Simulation summary

When an In atom (bonded to 6 O; 3.94 Å from the defect) at an O vacancy (charge +2; the missing O was bonded to 1 In, 1 Ga and 1 Zn; nearest metals Zn at 2.0 Å, In at 2.3 Å, Ga at 2.5 Å, Zn at 3.1 Å and In at 3.3 Å) in a-InGaZnO₄ model prepared by cooling at 270 K/ps is calculated with r2SCAN (remark: such values missed their lab check, which had only other elements; a learned potential made the glass), the ¹¹⁵In quadrupole coupling C_Q (eQV_zz/h) is 149 MHz and the ηQ is 0.23.